Relaxed structures from a DFT study of F at the coincidence interface of Cu(111) with Ta-terminated rock-salt TaN(111)

They can include metastable forms and reference structures, such as a clean host or a free molecule. Learned potentials proposed many of the starting structures, and made any amorphous part.

A periodic cell (Cu90FN27Ta36), relaxed in r2SCAN with the first 31 atoms held:
154
Lattice="8.849 2.1896 0 -6.3207 6.5687 0 -0.1344 -0.0832 24.7872" pbc="T T T"
N 7.215 2.768 20.003
N 2.068 4.055 20.027
N 5.17 4.877 20.002
N -0.067 6.263 20.035
N 3.069 7.155 19.972
N 1.239 1.227 20.11
N 4.241 1.917 20.127
N -2.952 5.534 20.111
N -0.879 3.367 20.163
Ta 1.726 5.855 21.244
Ta 2.958 0.715 21.276
Ta 5.993 1.456 21.348
Ta 3.802 3.659 21.331
Ta 0.859 2.966 21.392
Ta -4.254 4.325 21.374
Ta -1.238 5.134 21.383
Ta -6.3 6.526 21.372
Ta -2.135 2.138 21.494
Cu 2.815 2.217 23.488
Cu 1.881 4.418 23.471
Cu -4.516 6.466 23.514
Cu 0.386 6.465 23.469
Cu 2.893 6.743 23.49
Cu -1.986 6.762 23.5
Cu 0.352 1.827 23.629
Cu 7.64 2.165 23.6
Cu 5.226 2.514 23.591
Cu -0.539 4.129 23.614
Cu -2.955 4.54 23.603
Cu 4.375 4.782 23.573
Cu -2.065 2.259 23.967
Cu 3.163 3.787 0.807
Cu -0.682 5.916 0.817
Cu 1.848 5.957 0.798
Cu 3.073 8.184 0.82
Cu 1.874 1.548 0.891
Cu 4.344 1.587 0.883
Cu 0.67 3.699 0.905
Cu -3.182 5.996 0.891
Cu 4.401 6.062 0.879
Cu 0.485 8.115 0.894
Cu -0.677 1.532 1.036
Cu -1.901 3.811 1.039
Cu 5.6 3.793 1.019
Cu 0.586 5.227 2.906
Cu 3.112 5.231 2.892
Cu 1.843 7.414 2.901
Cu 0.609 0.837 2.996
Cu 3.114 0.849 3.002
Cu -0.655 3.039 3.012
Cu 1.877 3.028 2.962
Cu 4.354 3.025 2.991
Cu 6.889 3.015 3.007
Cu 5.627 5.25 3.006
Cu -4.479 5.253 2.951
Cu -1.946 5.259 3.002
Cu -0.702 7.398 2.962
Cu -1.95 2.301 5.03
Cu 0.597 2.299 5.045
Cu 5.622 2.288 5.044
Cu 8.17 2.284 5.022
Cu -3.221 4.512 5.042
Cu -0.674 4.508 5.026
Cu 1.851 4.499 4.989
Cu 4.353 4.498 5.019
Cu 0.581 6.675 4.995
Cu 3.1 6.683 4.986
Cu 3.106 2.299 5.085
Cu -4.474 6.682 5.082
Cu -1.954 6.689 5.089
Cu -1.944 3.776 7.048
Cu -0.679 1.543 7.058
Cu 0.605 3.777 7.059
Cu 3.083 3.771 7.118
Cu 5.601 3.761 7.053
Cu -5.745 5.925 7.117
Cu -0.673 5.968 7.117
Cu 1.84 5.95 7.074
Cu 4.338 5.967 7.066
Cu 0.573 8.112 7.07
Cu 1.837 1.568 7.17
Cu 4.364 1.57 7.18
Cu -3.22 5.952 7.172
Cu -0.634 3.017 9.011
Cu 6.838 2.995 9.033
Cu 5.606 5.265 9.026
Cu 0.549 0.741 9.191
Cu 1.789 3.017 9.248
Cu 4.284 3.08 9.194
Cu -1.868 5.241 9.168
Cu 0.596 5.218 9.175
Cu 3.08 5.254 9.189
Cu 1.808 7.382 9.181
Cu 3.113 0.832 9.287
Cu -4.445 5.188 9.264
Cu -0.698 7.453 9.285
Cu -1.932 2.34 10.838
Cu 7.719 2.198 11.249
Cu -0.381 4.199 11.247
Cu 0.439 1.927 11.286
Cu 2.913 2.333 11.344
Cu 5.376 2.718 11.292
Cu -2.82 4.572 11.264
Cu 4.452 4.925 11.277
Cu 0.555 6.51 11.29
Cu -4.392 6.558 11.338
Cu 2.006 4.526 11.372
Cu 3.008 6.857 11.382
F -1.589 6.91 12.313
Ta -1.927 2.34 13.311
Ta 0.212 0.184 13.448
Ta 6.036 1.573 13.533
Ta 1.015 3.063 13.53
Ta 3.904 3.703 13.501
Ta -4.091 4.547 13.491
Ta -1.144 5.215 13.528
Ta 3.067 0.882 13.55
Ta 1.805 5.956 13.647
N 5.692 3.35 14.656
N 3.632 5.473 14.737
N 1.455 7.809 14.706
N -0.331 1.825 14.782
N -2.386 3.963 14.754
N -4.504 6.214 14.818
N 2.628 2.488 14.934
N 0.403 4.637 14.907
N -1.61 6.889 14.92
Ta 2.254 4.34 15.991
Ta 0.234 6.492 16.026
Ta 5.225 4.926 16.143
Ta 3.03 7.131 16.132
Ta 1.247 1.2 16.214
Ta 4.484 2.165 16.155
Ta 7.231 2.789 16.153
Ta -0.877 3.369 16.217
Ta -2.951 5.557 16.2
N 3.118 0.868 17.186
N 1.019 3.055 17.265
N -1.107 5.275 17.257
N 3.758 3.783 17.443
N 1.737 5.859 17.518
N -0.296 7.966 17.496
N -0.027 -0.037 17.593
N -4.24 4.335 17.585
N -2.109 2.152 17.671
Ta -0.271 1.836 18.712
Ta 2.546 2.358 18.699
Ta 5.402 3.088 18.707
Ta -2.375 4.007 18.704
Ta 0.349 4.536 18.704
Ta -4.471 6.221 18.661
Ta -1.759 6.796 18.712
Ta 3.377 5.324 18.891
Ta 1.255 7.527 18.903

A periodic cell (Cu90FN27Ta36), relaxed in r2SCAN with the first 31 atoms held:
154
Lattice="8.849 2.1896 0 -6.3207 6.5687 0 -0.1344 -0.0832 24.7872" pbc="T T T"
N 7.215 2.768 20.003
N 2.068 4.055 20.027
N 5.17 4.877 20.002
N -0.067 6.263 20.035
N 3.069 7.155 19.972
N 1.239 1.227 20.11
N 4.241 1.917 20.127
N -2.952 5.534 20.111
N -0.879 3.367 20.163
Ta 1.726 5.855 21.244
Ta 2.958 0.715 21.276
Ta 5.993 1.456 21.348
Ta 3.802 3.659 21.331
Ta 0.859 2.966 21.392
Ta -4.254 4.325 21.374
Ta -1.238 5.134 21.383
Ta -6.3 6.526 21.372
Ta -2.135 2.138 21.494
Cu 2.815 2.217 23.488
Cu 1.881 4.418 23.471
Cu -4.516 6.466 23.514
Cu 0.386 6.465 23.469
Cu 2.893 6.743 23.49
Cu -1.986 6.762 23.5
Cu 0.352 1.827 23.629
Cu 7.64 2.165 23.6
Cu 5.226 2.514 23.591
Cu -0.539 4.129 23.614
Cu -2.955 4.54 23.603
Cu 4.375 4.782 23.573
Cu -2.065 2.259 23.967
Cu 3.171 3.793 0.809
Cu -0.675 5.921 0.817
Cu -5.77 5.999 0.82
Cu 1.856 5.963 0.8
Cu 1.881 1.556 0.89
Cu 4.352 1.592 0.883
Cu 0.678 3.705 0.905
Cu -3.176 6.001 0.89
Cu 4.408 6.067 0.878
Cu 0.494 8.12 0.897
Cu -0.67 1.539 1.035
Cu -1.893 3.816 1.035
Cu 5.607 3.797 1.02
Cu 0.602 5.236 2.908
Cu 3.125 5.242 2.899
Cu 1.858 7.424 2.906
Cu 0.622 0.848 2.994
Cu 3.126 0.859 2.996
Cu -0.641 3.049 3.009
Cu 1.891 3.041 2.964
Cu 4.37 3.034 2.99
Cu 6.905 3.025 3.008
Cu -4.468 5.262 2.954
Cu -1.933 5.266 2.996
Cu 5.64 5.259 3.002
Cu -0.687 7.406 2.96
Cu -1.928 2.316 5.026
Cu 0.617 2.315 5.043
Cu 5.647 2.298 5.04
Cu 8.193 2.299 5.023
Cu -3.202 4.522 5.039
Cu -0.653 4.519 5.022
Cu 1.871 4.513 5
Cu 4.374 4.508 5.018
Cu 0.605 6.685 4.998
Cu 3.119 6.695 4.998
Cu 3.128 2.31 5.079
Cu -4.456 6.696 5.078
Cu -1.932 6.699 5.075
Cu -1.918 3.793 7.05
Cu 5.635 3.775 7.045
Cu -0.651 1.566 7.052
Cu 0.625 3.795 7.07
Cu 3.112 3.78 7.113
Cu -5.719 5.939 7.127
Cu -0.641 5.977 7.106
Cu 1.869 5.965 7.103
Cu 4.364 5.976 7.068
Cu 0.611 8.118 7.069
Cu 1.863 1.587 7.164
Cu 4.401 1.583 7.162
Cu -3.193 5.968 7.153
Cu -0.614 3.031 9.03
Cu 6.882 2.999 9.009
Cu 5.635 5.279 9.026
Cu 0.579 0.753 9.185
Cu 3.139 0.865 9.241
Cu 1.823 3.041 9.249
Cu 4.335 3.099 9.18
Cu -4.421 5.19 9.244
Cu 0.646 5.238 9.208
Cu -1.828 5.269 9.151
Cu 3.123 5.251 9.202
Cu 1.873 7.378 9.253
Cu -0.636 7.456 9.256
Cu -1.943 2.297 10.84
Cu 7.752 2.24 11.23
Cu -0.371 4.223 11.248
Cu -2.791 4.552 11.21
Cu 0.465 1.953 11.264
Cu 5.381 2.553 11.295
Cu 4.506 4.866 11.263
Cu -4.375 6.575 11.284
Cu 2.964 2.345 11.361
Cu 2.036 4.545 11.367
Cu 0.489 6.546 11.375
Cu -1.888 6.801 11.358
F 3.05 7.092 12.628
Ta -1.913 2.38 13.307
Ta 0.225 0.337 13.458
Ta 3.104 0.875 13.549
Ta 6.034 1.518 13.546
Ta 1.033 3.084 13.53
Ta 3.924 3.732 13.53
Ta -3.887 4.546 13.47
Ta -1.123 5.268 13.521
Ta 1.713 5.845 13.716
N 5.74 3.374 14.643
N 1.519 7.791 14.647
N 3.636 5.542 14.654
N -0.33 1.862 14.799
N -2.365 3.961 14.815
N -4.509 6.181 14.79
N 2.621 2.488 14.955
N 0.415 4.626 14.979
N -1.617 6.889 14.952
Ta 2.307 4.332 16.024
Ta 0.218 6.515 16.022
Ta 4.476 2.183 16.112
Ta 7.261 2.752 16.125
Ta 5.154 4.92 16.122
Ta 3.034 7.118 16.115
Ta 1.263 1.187 16.207
Ta -0.839 3.394 16.237
Ta -2.96 5.584 16.218
N 3.133 0.893 17.21
N 1.045 3.046 17.277
N -1.106 5.285 17.274
N 3.77 3.745 17.486
N 1.725 5.864 17.519
N -0.316 7.99 17.492
N -2.131 2.144 17.602
N -4.238 4.333 17.593
N -6.343 6.522 17.603
Ta -0.29 1.833 18.7
Ta 2.529 2.348 18.72
Ta 5.421 3.098 18.737
Ta -2.374 3.995 18.696
Ta 0.348 4.53 18.71
Ta -4.473 6.215 18.663
Ta -1.754 6.782 18.72
Ta 3.378 5.327 18.885
Ta 1.248 7.53 18.893

A periodic cell (Cu91FN27Ta36), relaxed in r2SCAN with the first 31 atoms held:
155
Lattice="8.849 2.1896 0 -6.3207 6.5687 0 -0.1344 -0.0832 24.7872" pbc="T T T"
N 7.215 2.768 20.003
N 2.068 4.055 20.027
N 5.17 4.877 20.002
N -0.067 6.263 20.035
N 3.069 7.155 19.972
N 1.239 1.227 20.11
N 4.241 1.917 20.127
N -2.952 5.534 20.111
N -0.879 3.367 20.163
Ta 1.726 5.855 21.244
Ta 2.958 0.715 21.276
Ta 5.993 1.456 21.348
Ta 3.802 3.659 21.331
Ta 0.859 2.966 21.392
Ta -4.254 4.325 21.374
Ta -1.238 5.134 21.383
Ta -6.3 6.526 21.372
Ta -2.135 2.138 21.494
Cu 2.815 2.217 23.488
Cu 1.881 4.418 23.471
Cu -4.516 6.466 23.514
Cu 0.386 6.465 23.469
Cu 2.893 6.743 23.49
Cu -1.986 6.762 23.5
Cu 0.352 1.827 23.629
Cu 7.64 2.165 23.6
Cu 5.226 2.514 23.591
Cu -0.539 4.129 23.614
Cu -2.955 4.54 23.603
Cu 4.375 4.782 23.573
Cu -2.065 2.259 23.967
Cu 3.156 3.835 0.802
Cu -5.787 6.047 0.799
Cu -0.686 5.966 0.808
Cu 1.842 6.009 0.788
Cu 1.865 1.603 0.883
Cu 4.335 1.637 0.874
Cu 0.666 3.754 0.902
Cu -3.185 6.049 0.868
Cu 4.395 6.116 0.853
Cu 0.472 8.168 0.886
Cu -0.683 1.585 1.033
Cu 5.586 3.842 1.009
Cu -1.904 3.86 1.014
Cu 1.87 3.118 2.948
Cu -4.491 5.341 2.91
Cu 0.578 5.316 2.89
Cu 3.104 5.318 2.87
Cu -0.713 7.489 2.947
Cu 1.831 7.505 2.88
Cu 0.597 0.926 2.977
Cu 3.103 0.938 2.972
Cu -0.667 3.127 2.99
Cu 4.345 3.112 2.98
Cu 6.874 3.103 2.997
Cu -1.957 5.346 2.963
Cu 5.615 5.337 2.974
Cu 3.091 6.806 4.941
Cu -1.969 2.424 5.001
Cu 0.58 2.421 5.01
Cu 5.61 2.411 5.038
Cu 8.151 2.408 4.998
Cu -3.237 4.633 4.992
Cu -0.692 4.63 4.986
Cu 1.84 4.622 4.961
Cu 4.344 4.619 4.994
Cu -4.49 6.805 5.028
Cu -1.969 6.814 5.044
Cu 0.571 6.803 4.97
Cu 3.095 2.422 5.056
Cu -0.708 1.706 7.019
Cu -1.974 3.927 7.006
Cu 0.582 3.928 7.01
Cu 5.588 3.912 7.045
Cu 1.845 6.113 7.024
Cu 4.323 6.12 7.022
Cu 1.825 1.72 7.103
Cu 6.881 1.7 7.07
Cu 3.085 3.927 7.085
Cu -5.768 6.077 7.053
Cu -3.253 6.109 7.095
Cu -0.691 6.12 7.052
Cu 4.348 1.722 7.154
Cu -0.679 3.208 8.98
Cu 6.827 3.197 9.039
Cu 0.637 5.435 9.043
Cu 5.555 5.463 9.003
Cu 0.521 0.935 9.069
Cu 1.817 3.208 9.129
Cu -1.95 5.435 9.059
Cu 3.069 1 9.233
Cu 4.299 3.25 9.201
Cu -4.521 5.39 9.182
Cu 3.078 5.423 9.182
Cu -0.692 7.616 9.229
Cu 1.81 7.581 9.184
Cu -2.051 2.579 10.854
Cu -0.574 4.741 10.912
Cu 0.522 2.306 11.004
Cu 7.87 2.541 11.218
Cu -3.067 4.827 11.186
Cu 2.986 2.414 11.324
Cu 5.449 2.693 11.301
Cu 1.884 4.569 11.305
Cu 4.403 4.925 11.296
Cu -4.583 6.803 11.323
Cu -1.877 6.94 11.323
Cu 0.576 6.822 11.352
Cu 3.011 6.928 11.35
F -0.764 3.434 12.765
Ta 6.629 4.213 13.395
Ta 0.111 0.043 13.497
Ta 3.053 0.788 13.543
Ta 5.936 1.465 13.536
Ta 1.166 2.933 13.503
Ta 3.867 3.633 13.528
Ta -4.139 4.442 13.48
Ta -1.242 5.363 13.488
Ta 1.771 5.873 13.599
N -0.368 1.789 14.638
N -2.411 3.895 14.643
N 0.378 4.553 14.74
N 3.558 5.385 14.796
N -4.546 6.118 14.82
N 1.351 7.687 14.793
N 5.559 3.195 14.882
N 2.617 2.455 14.973
N -1.618 6.853 14.968
Ta 1.157 1.183 16.131
Ta -0.865 3.344 16.086
Ta 2.133 4.353 16.059
Ta -2.944 5.456 16.133
Ta 0.257 6.304 16.054
Ta 7.335 2.812 16.16
Ta 5.244 4.991 16.161
Ta 3.012 7.078 16.157
Ta 4.346 2.041 16.266
N 2.996 0.743 17.196
N 0.988 2.996 17.285
N -1.143 5.212 17.278
N 3.774 3.802 17.404
N -0.244 7.968 17.407
N -2.125 2.138 17.646
N -4.238 4.372 17.595
N 1.737 5.862 17.602
N -6.302 6.513 17.602
Ta -0.293 1.824 18.714
Ta 2.586 2.359 18.68
Ta 5.385 3.05 18.699
Ta -2.379 3.99 18.709
Ta 0.341 4.518 18.702
Ta -4.449 6.239 18.711
Ta -1.731 6.831 18.681
Ta 3.389 5.31 18.89
Ta 1.238 7.536 18.898

A periodic cell (Cu91FN27Ta36), relaxed in r2SCAN with the first 31 atoms held:
155
Lattice="8.849 2.1896 0 -6.3207 6.5687 0 -0.1344 -0.0832 24.7872" pbc="T T T"
N 7.215 2.768 20.003
N 2.068 4.055 20.027
N 5.17 4.877 20.002
N -0.067 6.263 20.035
N 3.069 7.155 19.972
N 1.239 1.227 20.11
N 4.241 1.917 20.127
N -2.952 5.534 20.111
N -0.879 3.367 20.163
Ta 1.726 5.855 21.244
Ta 2.958 0.715 21.276
Ta 5.993 1.456 21.348
Ta 3.802 3.659 21.331
Ta 0.859 2.966 21.392
Ta -4.254 4.325 21.374
Ta -1.238 5.134 21.383
Ta -6.3 6.526 21.372
Ta -2.135 2.138 21.494
Cu 2.815 2.217 23.488
Cu 1.881 4.418 23.471
Cu -4.516 6.466 23.514
Cu 0.386 6.465 23.469
Cu 2.893 6.743 23.49
Cu -1.986 6.762 23.5
Cu 0.352 1.827 23.629
Cu 7.64 2.165 23.6
Cu 5.226 2.514 23.591
Cu -0.539 4.129 23.614
Cu -2.955 4.54 23.603
Cu 4.375 4.782 23.573
Cu -2.065 2.259 23.967
Cu 3.111 3.767 0.803
Cu -0.733 5.887 0.799
Cu 1.797 5.935 0.79
Cu 3.027 8.162 0.814
Cu 1.827 1.525 0.889
Cu 4.29 1.566 0.86
Cu 0.621 3.67 0.905
Cu -3.232 5.968 0.887
Cu 4.345 6.038 0.876
Cu 0.431 8.092 0.866
Cu -0.722 1.504 1.031
Cu -1.954 3.785 1.037
Cu 5.55 3.775 0.995
Cu -4.567 5.214 2.939
Cu 0.499 5.185 2.891
Cu 3.021 5.193 2.881
Cu -0.787 7.357 2.919
Cu 1.755 7.38 2.877
Cu 0.525 0.798 2.994
Cu 3.03 0.808 2.979
Cu -0.736 2.995 3.007
Cu 1.791 2.987 2.96
Cu 4.269 2.985 2.955
Cu 6.805 2.977 2.982
Cu -2.029 5.214 2.986
Cu 5.541 5.207 2.984
Cu -2.063 2.244 5.007
Cu 5.505 2.231 4.995
Cu 8.05 2.236 5.003
Cu -0.789 4.445 5.016
Cu 1.723 4.443 4.978
Cu 4.235 4.438 4.979
Cu -3.337 4.452 5.011
Cu -2.068 6.627 5.042
Cu 0.459 6.625 4.953
Cu 2.976 6.634 4.959
Cu 0.48 2.246 5.053
Cu 2.989 2.238 5.051
Cu -4.592 6.628 5.061
Cu -2.094 3.695 7.03
Cu 5.465 3.68 7.005
Cu 1.667 5.894 7.03
Cu 4.187 5.893 7.008
Cu 0.422 8.038 7.03
Cu -0.827 1.48 7.057
Cu 4.222 1.478 7.107
Cu 0.446 3.704 7.088
Cu 2.932 3.692 7.06
Cu -3.371 5.881 7.112
Cu -0.814 5.886 7.069
Cu 2.94 8.061 7.091
Cu 1.692 1.497 7.163
Cu 6.674 2.866 9.008
Cu 2.84 5.184 9.049
Cu 5.418 5.156 8.982
Cu -0.844 2.914 9.053
Cu 4.14 2.942 9.072
Cu -4.679 5.131 9.136
Cu -2.051 5.149 9.078
Cu 0.373 0.693 9.213
Cu 2.94 0.751 9.247
Cu 1.622 2.942 9.241
Cu 0.396 5.13 9.207
Cu -0.86 7.312 9.206
Cu 1.629 7.306 9.191
Cu 6.638 4.298 10.855
Cu 4.025 4.48 10.925
Cu -3.262 4.458 10.992
Cu 5.189 2.276 11.218
Cu -0.831 4.161 11.242
Cu 0.255 1.982 11.306
Cu 7.67 2.143 11.294
Cu -2.068 6.544 11.348
Cu -4.572 6.551 11.327
Cu 2.939 6.716 11.338
Cu 2.768 2.263 11.353
Cu 1.65 4.448 11.372
Cu 0.342 6.504 11.374
F 5.221 4.968 12.76
Ta -1.662 2.28 13.397
Ta 0.21 0.144 13.49
Ta 6.035 1.525 13.535
Ta 3.822 3.578 13.547
Ta -4.076 4.734 13.482
Ta -1.08 5.251 13.549
Ta 3.122 0.855 13.57
Ta 1.047 3.048 13.555
Ta 1.845 5.952 13.636
N 5.705 3.348 14.621
N 3.664 5.471 14.624
N -2.368 3.959 14.711
N 1.488 7.782 14.778
N -0.254 1.787 14.866
N -4.507 6.225 14.899
N 2.627 2.474 14.987
N 0.482 4.625 14.954
N -1.59 6.884 14.952
Ta 0.231 6.482 16.006
Ta 4.49 2.163 16.144
Ta 2.335 4.355 16.054
Ta 5.187 4.945 16.084
Ta 3.073 7.036 16.137
Ta 7.192 2.802 16.161
Ta -0.863 3.389 16.23
Ta -2.913 5.511 16.206
Ta 1.305 1.238 16.261
N 3.15 0.836 17.213
N 1.031 3.08 17.299
N -1.081 5.273 17.288
N 3.797 3.751 17.497
N 1.725 5.871 17.53
N -6.338 6.51 17.53
N -0.283 7.958 17.486
N -4.211 4.341 17.617
N -2.132 2.171 17.654
Ta -0.278 1.814 18.695
Ta 2.545 2.337 18.714
Ta 5.436 3.074 18.726
Ta -2.364 4 18.712
Ta 0.361 4.533 18.727
Ta -4.478 6.232 18.668
Ta -1.751 6.8 18.722
Ta 3.381 5.336 18.894
Ta 1.263 7.529 18.907

A slab (Cu91FN27Ta36), relaxed in r2SCAN with the first 31 atoms held:
155
Lattice="8.849 2.1896 0 -6.3207 6.5687 0 0 0 35.55" pbc="T T F"
N 3.069 7.155 13.028
N 7.215 2.768 13.059
N 2.068 4.055 13.083
N 5.17 4.877 13.058
N -0.067 6.263 13.091
N 1.239 1.227 13.166
N 4.241 1.917 13.184
N -0.879 3.367 13.219
N -2.952 5.534 13.167
Ta 1.726 5.855 14.301
Ta -3.363 7.284 14.332
Ta 0.859 2.966 14.448
Ta 3.802 3.659 14.387
Ta -1.238 5.134 14.439
Ta 4.595 6.515 14.43
Ta -0.328 8.025 14.405
Ta 2.549 8.716 14.428
Ta 6.714 4.328 14.551
Cu 2.815 2.217 16.544
Cu 1.881 4.418 16.527
Cu 0.386 6.465 16.525
Cu 2.893 6.743 16.546
Cu 5.226 2.514 16.648
Cu 4.375 4.782 16.629
Cu -4.516 6.466 16.57
Cu -1.986 6.762 16.557
Cu 0.352 1.827 16.685
Cu 7.64 2.165 16.657
Cu -0.539 4.129 16.67
Cu -2.955 4.54 16.66
Cu -2.065 2.259 17.023
F 5.531 3.218 5.161
Ta 5.925 1.489 6.533
Ta -2.024 2.278 6.472
Ta 3.827 3.682 6.54
Ta 3.027 0.804 6.626
Ta 0.948 2.986 6.604
Ta -4.159 4.493 6.641
Ta -1.194 5.206 6.601
Ta 0.124 0.048 6.654
Ta 1.772 5.919 6.787
N -0.406 1.815 7.828
N 5.578 3.251 7.757
N -2.422 3.915 7.848
N 0.302 4.51 7.931
N 3.671 5.338 7.899
N -4.49 6.188 7.933
N 1.258 7.829 7.875
N 2.642 2.484 7.954
N -1.621 6.912 7.955
Ta 2.154 4.3 8.997
Ta 0.179 6.366 9.003
Ta 2.988 7.091 9.085
Ta 1.205 1.241 9.248
Ta 4.434 2.141 9.262
Ta 7.205 2.852 9.254
Ta -0.895 3.347 9.302
Ta 5.258 4.872 9.257
Ta -2.911 5.543 9.289
N 3.054 0.839 10.239
N 1.016 3.051 10.352
N -1.098 5.257 10.357
N 3.721 3.787 10.469
N 1.739 5.876 10.504
N -0.276 7.941 10.49
N 4.575 6.555 10.553
N 2.531 8.688 10.568
N 6.737 4.343 10.813
Ta -4.465 6.221 11.737
Ta -0.266 1.815 11.768
Ta 2.566 2.355 11.758
Ta 5.384 3.074 11.756
Ta -2.396 4.015 11.762
Ta 0.364 4.543 11.766
Ta -1.755 6.818 11.757
Ta 3.388 5.318 11.925
Ta 1.244 7.539 11.942
Cu 1.719 5.876 18.647
Cu 1.742 1.471 18.729
Cu 4.215 1.509 18.72
Cu 3.032 3.708 18.652
Cu -0.812 5.837 18.662
Cu -3.313 5.914 18.729
Cu 4.269 5.977 18.725
Cu 0.359 8.035 18.74
Cu 2.942 8.102 18.664
Cu 0.536 3.621 18.751
Cu -0.809 1.453 18.879
Cu -2.032 3.73 18.88
Cu 5.471 3.711 18.863
Cu 2.983 5.15 20.748
Cu 0.479 0.76 20.834
Cu 2.986 0.771 20.819
Cu 4.228 2.949 20.828
Cu 1.743 2.953 20.802
Cu 0.457 5.15 20.759
Cu -4.605 5.168 20.79
Cu -2.073 5.176 20.838
Cu -0.825 7.324 20.798
Cu 1.719 7.336 20.755
Cu 6.765 2.941 20.858
Cu -0.788 2.961 20.861
Cu 5.501 5.166 20.854
Cu 1.716 4.418 22.846
Cu 0.456 6.606 22.847
Cu 2.981 6.6 22.84
Cu -2.075 2.225 22.9
Cu 0.462 2.222 22.89
Cu 2.978 2.222 22.89
Cu 5.503 2.22 22.887
Cu 8.045 2.215 22.875
Cu -3.341 4.422 22.887
Cu -0.806 4.425 22.881
Cu 4.235 4.414 22.875
Cu -4.597 6.599 22.888
Cu -2.075 6.612 22.893
Cu -0.811 1.492 24.946
Cu -2.075 3.69 24.947
Cu 0.453 3.688 24.935
Cu 2.974 3.689 24.936
Cu 5.503 3.688 24.945
Cu -0.808 5.881 24.938
Cu 1.716 5.877 24.918
Cu 4.241 5.877 24.933
Cu 0.451 8.065 24.934
Cu 2.981 8.059 24.935
Cu 1.715 1.494 24.951
Cu 4.242 1.5 24.954
Cu -3.338 5.877 24.952
Cu 0.449 0.756 27.001
Cu 2.977 0.76 27.008
Cu -0.814 2.95 26.997
Cu 1.711 2.95 26.999
Cu 4.237 2.953 27.001
Cu 6.767 2.95 26.997
Cu -4.607 5.138 27
Cu -2.075 5.142 27.002
Cu 0.451 5.141 26.991
Cu 2.975 5.141 26.991
Cu 5.504 5.142 26.997
Cu -0.814 7.331 27
Cu 1.712 7.328 26.991
Cu -2.08 2.219 29.038
Cu 0.448 2.217 29.04
Cu 2.976 2.219 29.045
Cu 5.504 2.22 29.04
Cu 8.033 2.217 29.038
Cu -3.342 4.409 29.041
Cu -0.813 4.408 29.039
Cu 1.713 4.408 29.037
Cu 4.24 4.41 29.039
Cu -4.608 6.596 29.045
Cu -2.078 6.598 29.045
Cu 0.45 6.597 29.037
Cu 2.976 6.597 29.037
